{"formula": "TiY3N4", "sg": "Pm", "xc": "r2SCAN meta-GGA", "remark": "doubtful: the result may have an error that comes from the set-up or the analysis", "mean distance from the Y site to its first shell of neighbours [Å]": 2.302}